Computed values

| Crystal | System | Theory | Remark | Result |
|---|---|---|---|---|
| elementary step Ru(cymene)(chd)(ads) → Ru(cyclo[C(CH(CH₃)₂)CHCHC(CH₂)CHCH])(chd)(ads) + H(ads) on Ru(0001) at a CO precoverage of 5.7 nm⁻² | 1.59 nm² cell, chd: 1,3-cyclohexadiene, cymene: p-cymene | rev-vdW-DF2 | this method missed its lab check on clean surfaces' barriers | E_TS − E_IS, with the adsorbed reactant as initial state 0.45 eV; transition-state energy relative to that on the clean surface, both referenced to the gas phase -0.13 eV |
| reaction Al(MeCp)(CH3)* → Al(MeCp)* + CH3* on Al-terminated D023-ZrAl3(110) | - | r2SCAN+rVV10//rev-vdW-DF2 | the same calculation in rev-vdW-DF2 missed its lab check | E_TS − E_IS, with the adsorbed reactant as initial state 0.10 eV |